Within SevenNet-0 (machine-learned potential), AlGa$_{2}$InAs$_{4}$ (Pmm2) is found to have a lowest q = 0 optical phonon frequency ν$_{opt}$ (minus sign if imaginary) of 52.62 cm^-1.
HfSiC$_{2}$ (P6$_{3}$mc) was studied in PBEsol, where its lowest q = 0 optical phonon frequency ν$_{opt}$ (minus sign if imaginary) equals 44.73 cm^-1.
Within Stillinger-Weber (force field), Zn$_{2}$CdS$_{2}$Se (C222) (+0.5% isotropic strain within the (001) plane) (remark: doubtful: it relaxed to a cell whose proportions differ from the given one's by over 8%) is found to have a lowest q = 0 optical phonon frequency ν$_{opt}$ (minus sign if imaginary) of 58.57 cm^-1.
Cd2Sn3O8 (C2/m) (at 1.5 GPa) was studied in PBEsol, where its lowest q = 0 optical phonon frequency ν$_{opt}$ (minus sign if imaginary) equals 91.64 cm^-1.
Within PET-OMAD-S (machine-learned potential), NiCoHfSi$_{3}$ (R3m) (-0.5% isotropic strain within the (0001) plane) is found to have a lowest q = 0 optical phonon frequency ν$_{opt}$ (minus sign if imaginary) of 114.1 cm^-1.
cubic CsCdCl3 (Pm-3m) (+4.5% biaxial strain in the (001) plane) was studied in r2SCAN, where its lowest q = 0 optical phonon frequency ν$_{opt}$ (minus sign if imaginary) equals 28.59 cm^-1.
Within PBEsol, Ba2HFI2 (P-4m2, #115) (lattice parameters set to Ba2HFBr2 values) is found to have a lowest q = 0 optical phonon frequency ν$_{opt}$ (minus sign if imaginary) of 74.15 cm^-1, a one-third of the trace of the high-frequency dielectric tensor of 4.825, a long-wavelength refractive index n$_{∞}$ averaged over polarisation directions of 2.197 and a birefringence Δn (n$_{e}$ − n$_{o}$) of 0.000.
Within r2SCAN, Ti$_{3}$SnCGe$_{3}$ (P3m1) is found to have a lowest q = 0 optical phonon frequency ν$_{opt}$ (minus sign if imaginary) of -92.01 cm^-1.